Calculated properties

Within transition-state theory on HSE06-D3(BJ)//r2SCAN+rVV10, MoOCl4 adsorbed on amorphous SiO2 surface bearing 4.1 OH groups per nm² (in-plane cell area 1.45 nm²) (remark: not checked against measurements; one patch of a glass that a learned potential made; the slab has a lower form) is found to have an Arrhenius Ea for molecular desorption at 250 °C of 0.87 eV, a log10 of the rate constant for non-dissociative desorption in s⁻¹ at 150 °C of 7.0, a log10 of the rate constant for non-dissociative desorption in s⁻¹ at 250 °C of 9.0, a log10 of the rate constant for non-dissociative desorption in s⁻¹ at 350 °C of 10.4 and a log10 of the rate constant for non-dissociative desorption in s⁻¹ at 450 °C of 11.3.
Within transition-state theory on optB88-vdW//r2SCAN+rVV10, MoO2Cl2 adsorbed on a full inhibitor layer of (dimethylamino)trimethylsilane (bound by SiMe3(NMe2) → SiC5H14N* + ½ H2; 1.9 per nm²) on bare Ru(0001) (1.57 nm² cell) (remark: not checked against measurements; it binds more strongly between the inhibitors; with estimated vibrations) is found to have an Arrhenius Ea for molecular desorption at 400 °C of 0.85 eV, a log10 of the rate constant for non-dissociative desorption in s⁻¹ at 250 °C of 9.2, a log10 of the rate constant for non-dissociative desorption in s⁻¹ at 400 °C of 11.0 and a log10 of the rate constant for non-dissociative desorption in s⁻¹ at 550 °C of 12.2.
RuO4 adsorbed on a full inhibitor layer of 1,2,4-triazole (bound by triazole + NH2* → C2H2N3* + NH3; 3.4 per nm²), less one molecule per cell, on a-Si3N4 with 4.3 NH2/nm² and 4.3 NH/nm² (in-plane cell area 1.16 nm²) was studied in transition-state theory on HSE06-D3(BJ)//r2SCAN+rVV10 (remark: not checked against measurements; one patch of a glass that a learned potential made; the slab has a lower form; with estimated vibrations), where its Arrhenius Ea for molecular desorption at 250 °C equals 0.51 eV, its log10 of the rate constant for non-dissociative desorption in s⁻¹ at 150 °C equals 9.3, its log10 of the rate constant for non-dissociative desorption in s⁻¹ at 250 °C equals 10.5 and its log10 of the rate constant for non-dissociative desorption in s⁻¹ at 350 °C equals 11.3.
Within transition-state theory on optB88-vdW//r2SCAN+rVV10, bis(cyclopentadienyl)ruthenium adsorbed on a full inhibitor layer of acetic acid (bound by AcOH → C2H3O2* + ½ H2; 6.7 per nm²), less one molecule per cell, on bare (111) face of copper (in-plane cell area 1.48 nm²) (remark: not checked against measurements; with estimated vibrations) is found to have an Arrhenius Ea for molecular desorption at 250 °C of 0.62 eV, a log10 of the rate constant for non-dissociative desorption in s⁻¹ at 150 °C of 8.8, a log10 of the rate constant for non-dissociative desorption in s⁻¹ at 250 °C of 10.3 and a log10 of the rate constant for non-dissociative desorption in s⁻¹ at 350 °C of 11.2.